LDA predicts that MgScNi [P4/mmm] has an electronic DOS in a window of about ±0.2 eV centered on the Fermi energy of 0.710 states/eV per atom.
HSE06 predicts that CeNi2As2 [P4/nmm] has an electronic DOS in a window of about ±0.2 eV centered on the Fermi energy of 0.524 states/eV per atom.
r2SCAN+rVV10 predicts that the (0001) surface of Co3PtNi3 [P63/m] (8.2 Å film) has an electronic DOS in a window of about ±0.2 eV centered on the Fermi energy of 0.973 states/eV per atom, a spin polarisation near the Fermi level of -69.87 % and a largest atomic spin magnetic moment of 2.105 μ_B.
HSE06 predicts that the (101) surface of Sc2Sb [P4/nmm] (11.0 Å film) has an electronic DOS in a window of about ±0.2 eV centered on the Fermi energy of 0.754 states/eV per atom.
PBEsol gives the (110) ScAuZnIn surface [#216] (7.0 Å thick film) (remark: doubtful) an electronic DOS in a window of about ±0.2 eV centered on the Fermi energy of 0.639 states/eV per atom.
r2SCAN gives Ti6IrCo [I4/mmm] an electronic DOS in a window of about ±0.2 eV centered on the Fermi energy of 1.008 states/eV per atom, a spin polarisation near the Fermi level of -0.10 % and a largest atomic spin magnetic moment of 1.456 μ_B.
TM gives the (100) MgZn2Al2 surface [#139] (11.6 Å thick film) (remark: doubtful) an electronic DOS in a window of about ±0.2 eV centered on the Fermi energy of 0.412 states/eV per atom.
rev-vdW-DF2 gives the (100) HfZrCoAs surface [#11] (9.9 Å thick film) an electronic DOS in a window of about ±0.2 eV centered on the Fermi energy of 0.766 states/eV per atom.
PBEsol gives the (001) surface of TaPt2 [I4/mmm] (8.4 Å film) an electronic DOS in a window of about ±0.2 eV centered on the Fermi energy of 0.785 states/eV per atom.
r2SCAN predicts that the (100) Y3Co surface [#62] (6.9 Å thick film) has an electronic DOS in a window of about ±0.2 eV centered on the Fermi energy of 0.867 states/eV per atom.
HSE06 gives the (001) IrAl3 surface [#63] (12.7 Å thick film) an electronic DOS in a window of about ±0.2 eV centered on the Fermi energy of 0.282 states/eV per atom.
r2SCAN gives VMoC [P3m1] an electronic DOS in a window of about ±0.2 eV centered on the Fermi energy of 0.473 states/eV per atom and an avg. Fermi velocity v_F of 4.856 10⁵ m/s.